First-principles data

RPBE on rescaled rev-vdW-DF2 geometries predicts that Sb in place of one Co atom in the top plane of the ferromagnetic Co(0001) surface (remark: the same calculation in rev-vdW-DF2 missed its lab check on pure metals) has a substitution energy (Sb taken from gaseous SbH3 minus 3/2 H2, Co returned to ferromagnetic solid Co) of -2.30 eV and a segregation energy (from the like site 4.0 Å deep, negative if this site is favored) of -2.07 eV.

PBE0-D3(BJ)//ωB97X-D3(BJ) gives the reactant complex of the gas-phase oxidative addition Rh(CH2CHCH2)(CO) + H2O → RhH(CH2CHCH2)(OH)(CO) (singlet) (remark: not checked against measurements) an enthalpy at 298 K relative to the separated reactants of -63.4 kJ/mol.

rev-vdW-DF2 predicts that pseudomorphic Ir/Os(0001) (remark: the same calculation in r2SCAN+rVV10 missed its lab check on wetting) has an energy per atom to add monolayer 1 from the unstrained bulk metal (negative if it wets) of -0.34 eV, an energy per atom to add monolayer 2 from the unstrained bulk metal of 0.06 eV, an energy per atom to add monolayer 3 from the unstrained bulk metal of 0.06 eV, a change in surface energy from the first monolayer, against the bulk metal of -0.83 J/m², a binding energy per atom of the first monolayer against free atoms (positive if bound) of 8.05 eV and an energy per atom to bury the first monolayer under the substrate's top layer of 0.48 eV.

ωB97M-V//ωB97X-D3(BJ) gives the gas-phase reaction SiCl3(CH2CH2CH3) + B(OH)(OSiH3)2 → SiCl2(CH2CH2CH3)(OB(OSiH3)2) + HCl (second reactant: a molecular model of boron's hydroxyl; surface modeled: silica) (remark: not checked against measurements) a reaction enthalpy at 298 K of -19.4 kJ/mol, a Gibbs energy of reaction at 100 °C and 1 bar of -4.3 kJ/mol, a Gibbs energy of reaction at 200 °C and 1 bar of 0.6 kJ/mol, a Gibbs energy of reaction at 300 °C and 1 bar of 5.6 kJ/mol and a Gibbs energy of reaction at 400 °C and 1 bar of 10.7 kJ/mol.

ωB97M-V/SMD//B3LYP-D4 predicts that the breaking of the gallium–oxygen bond by HF in water in the Ga(OH)2(H2O)–OSn(OH)3 cluster model of indium, gallium, zinc or tin oxide (for example IGZO or ITO) (3 further explicit waters, etchant at 1 mol/L, a path on which the metal first binds the new group) (remark: this method missed its lab check; includes the metal's uptake of water; the metal may hold too few waters; forms with a further bridge, which can be much lower, were left out) has an electronic energy of the reactant complex relative to the separated reactants of -95.7 kJ/mol, an electronic energy of the first transition state relative to the separated reactants (Ga-F forms and H transfer) of -87.9 kJ/mol, an electronic energy of the intermediate relative to the separated reactants (with the bond whole and a new group other than water on the metal) of -153.2 kJ/mol, an electronic energy of the second transition state relative to the separated reactants (Ga-O breaks) of -116.4 kJ/mol and an electronic energy of the product complex relative to the separated reactants of -125.5 kJ/mol.

r2SCAN+rVV10 gives isolated Pt(ads) at step B (triangular microfacet) of Cu(111) (remark: this method missed its lab check on metal adatoms; one such structure, met by chance) an adsorption energy from the free atom, once it has entered or rearranged the surface of -6.368 eV.

HSE06 (relaxed in HSE06) predicts that O interstitial in 4:2:3 (In:Ga:Zn) amorphous In-Ga-Zn oxide (at a site where it rests at charge 0 as a peroxide ion, with O bonded to Zn at 1.91 Å, In at 2.18 Å, and O bonded to In at 2.22 Å, In at 2.28 Å, In at 2.31 Å) (remark: a learned potential made the glass; not checked against measurements, and a related check on crystals missed; one site in one model) has a transition level below conduction band (-1/-2) of 1.44 eV and a transition level above valence band (-1/-2) of 0.76 eV.

ωB97M-V//r2SCAN+rVV10 predicts that the reaction O-H* + MoOF4 → O-MoOF3* + HF on amorphous HfO2 with 6.7 OH/nm² (1.19 nm² cell) (remark: not checked against measurements; one patch of a glass that a learned potential made) has a reaction energy (from the separated reactants to the adsorbed products) of -1.34 eV, a reaction energy (from the separated reactants to the separated products) of -0.72 eV, a reaction energy (from the separated reactants to the separated products, with the surface annealed) of -1.50 eV and a desorption energy of the gaseous product of 0.62 eV.

RPBE//rev-vdW-DF2 predicts that the surface reaction CH3C(C)C(CH2)CH3(ads) + O(ads) → CH3C(CH2)C(C)CH2(ads) + OH(ads) on Ru(10-15) (remark: not checked against measurements) has a reaction energy (each species adsorbed separately) of -0.10 eV.

r2SCAN on r2SCAN+rVV10 geometries gives a C atom (in a molecule with no bond to the surface; bonded to 3 H and Si; one of 3 alike) of intact adsorbed SiMe3Cl on amorphous SiO2 with 4.1 OH groups/nm² (coverage 0.69 per nm²) (remark: one small patch, and a learned potential made the glass; the surface is metastable, as it has a lower form) a Bader charge of C (ground state) of -0.72 e, a Bader charge of C (with the core hole, counting its charge) of -1.42 e, an adsorbate's gain of Bader electrons with the core hole (which overstates the charge transfer) of 0.06 and a range of the initial-state C 1s shifts over the like atoms (highest less lowest) of 0.21 eV.

r2SCAN+rVV10 predicts that the reaction Al-O + HF → Al-F + H-O of one molecule with one Al-O bond in glassy Al2O3 (at one 1.88 Å bond picked for a low transition state, with the attacked Al bonded to 5 O, and the leaving O to 3 Al at angles of 94° and 131° to the bond) (remark: not checked against measurements; a learned potential made the glass; other bonds change too; the search is unsure in glasses with a metal) has an energy of the molecule beside the bond before it reacts (relative to the free gas and the empty glass) of -0.62 eV.

r2SCAN with HSE06 band edges predicts that a nickel dopant on an aluminum site in wurtzite aluminium nitride (P63mc) (remark: this method missed its lab check on levels) has a zero phonon line (electron capture at charge 0) of 2.94 eV, a relaxation energy (electron capture at charge 0) of 0.63 eV, a mean phonon energy (electron capture at charge 0) of 86 meV, a lower bound on the Huang Rhys factor (electron capture at charge 0) of 7.3, a classical barrier to nonradiative capture (electron capture at charge 0) of 2.15 eV and an emission width at 300 K (electron capture at charge 0) of 0.57 eV.

RPBE + defect scattering theory gives interstitial Co in CoSi (P213) (remark: not checked against measurements; only the initial slope, as a whole at.% may add far less; may not be converged with the cell's size; the functionals differ widely) a residual resistivity in the dilute limit of 276 μΩ cm per at.%.

r2SCAN+rVV10//rev-vdW-DF2 predicts that SiH3SiH2SiH2 adsorbed on Si-terminated CoSi2(111) precovered with 6.3 CH2CHCH2 per nm² (1.12 nm² cell) (remark: the same calculation in rev-vdW-DF2 missed its lab check on clean surfaces; the surface itself rearranges; the layer rearranges into a higher form than its reference, and a lower one may exist; an adsorbed state may be short-lived; a pose with a barely broken bond is lower; the search may have missed a lower arrangement of the layer) has a change in adsorption energy from the clean surface (positive if weaker) of 2.05 eV.

PBEsol + defect scattering theory gives a boron interstitial in hexagonal vanadium disilicide (P6222) (remark: not checked against measurements; only the initial slope, as a whole at.% may add far less) a residual resistivity in the dilute limit (averaged over directions) of 38.8 μΩ cm per at.%.

CCSD(T) with measured sublimation enthalpies and rev-vdW-DF2's formation energy of the solid predicts that the reaction 4 Al(CH3CH(CH2)CH3)3(g) + 1/2 [RhCl3]2(g) → RhAl(s) + 3 Al(CH3CH(CH2)CH3)2Cl(g) + 6 CH3C(CH2)CH3(g) + 3 H2(g) has a reaction enthalpy at 298 K of -4.50 eV.

RPBE//rev-vdW-DF2 gives the reaction CNH2* → CNH* + H* on Al/Co-terminated CoAl(110) an activation barrier from the adsorbed reactant of 1.55 eV.

r2SCAN ΔSCF on r2SCAN+rVV10 geometries gives a B atom (in BCl2; bonded to 2 Cl, and to O of the surface) of the adsorbed product of the step O-H* + BCl3 → O-BCl2* + HCl on (OH + H)/Ge(100)-(2×1) (one pair per dimer, all OH on one side of the row) (coverage 0.78 per nm²) (remark: not checked against measurements; the product may have lower forms; less sure, as electrons probably drifted into a level that the hole pulls down) a core-level B 1s binding-energy shift (relative to B bonded to 3 Cl in gaseous BCl3) of -2.71 eV and a final-state (screening) part of the B 1s shift (relative to B bonded to 3 Cl in gaseous BCl3) of -1.64 eV.

scalar-relativistic LDA gives a free pair of neutral rubidium and gold atoms (lowest electronic state found, classical scattering by the repulsive part of the potential, by centre-of-mass energy) (remark: not checked against measurements) a momentum-transfer cross section (at 100 eV) of 5.11 Å², a momentum-transfer cross section (at 300 eV) of 3.34 Å², a momentum-transfer cross section (at 1000 eV) of 1.93 Å² and a momentum-transfer cross section (at 3000 eV) of 1.06 Å².

B2GP-PLYP-D3(BJ)//ωB97X-D3(BJ) predicts that gaseous TiHF2⁻ (triplet, anion of: difluorohydridotitanium) (remark: the singlet is spin-contaminated, so the true gap may differ much) has an electronic energy of the singlet relative to the triplet of 0.21 eV.

RPBE//rev-vdW-DF2 gives the reaction Mo(C6H6)2* + O* → Mo(cyclo[CCHCHCHCHCH])(C6H6)* + OH* on Mo(321) an activation barrier from the separately adsorbed reactants of 2.10 eV.

r²SCAN predicts that the asymmetric 52.2° grain boundary (3 -4 0)/(2 -11 10) (Σ75) in bcc W (remark: not checked against measurements) has a grain boundary energy of 2.65 J/m².

HSE gives Ca3Tl5 (Cmcm) (r2SCAN structure, axes b < a < c) a ballistic conductance per area (across the (111) plane) of 0.292 ×10¹⁵ S/m².

transition-state theory on ωB97M-V//r2SCAN+rVV10 gives the etch step (*Si)2(*SiH)SiF + HF(g) + NH3(g) → (*Si)(*SiH)SiF2 + *SiH + NH3(g) (HF breaking the Si-Si back bond, with NH3 as the proton's relay) on dimer-reconstructed Si(100)-(2×1) surface with each dimer atom capped by one H (1.18 nm² cell) (remark: r2SCAN+rVV10 missed its lab check on barriers) a log10 of the rate constant of crossing the barrier in s⁻¹ (from the adsorbed state, 25 °C) of -2.6, a log10 of the rate constant of crossing the barrier in s⁻¹ (from the adsorbed state, 250 °C) of 3.9 and a log10 of the rate constant of crossing the barrier in s⁻¹ (from the adsorbed state, 600 °C) of 7.3.